Simulation summary

| Formula | Space group | Case | Method | Remark | Highest optical phonon frequency at Γ [cm^-1] |
|---|---|---|---|---|---|
| BiSAt | P21/m | - | BEEF-vdW | without LO-TO splitting | 238 |
| ZrW₂SSe₅ | Cm, No. 8 | - | GFN1-xTB (tight binding) | without LO-TO splitting | 410 |
| CsRbY₂Se₄ | P6̄m2, No. 187 | - | PBEsol | without LO-TO splitting | 225 |
| CaLaSbTe | R3m, No. 160 | - | LDA | without LO-TO splitting | 194 |
| HfNiCuIn | F4̄3m, No. 216 | - | PET-OMat-S (machine-learned potential) | without LO-TO splitting | 175 |
| ZrTa | P4/nmm, No. 129 | - | PET-OMAD-S (machine-learned potential) | without LO-TO splitting | 164 |
| Sn₆SiO₈ | F4̄3m, No. 216 | at 7.5 GPa | r2SCAN | without LO-TO splitting | 918 |
| LiPbIrH₆ | F4̄3m, No. 216 | - | SevenNet-0 (machine-learned potential) | without LO-TO splitting | 2041 |
| AlB3As4 | R3m | on the lattice of AlB3P4 | r2SCAN | without LO-TO splitting | 788 |
| Hf₃MoC₄ | Pm3̄m, No. 221 | - | r2SCAN | without LO-TO splitting | 585 |
| Fe₂Co | Cmmm, No. 65 | - | EAM (force field) | without LO-TO splitting | 316 |
| Rb₄HCl₂Br | P2/m, No. 10 | uniaxially strained by -0.5% along [100] | PBEsol | without LO-TO splitting | 435 |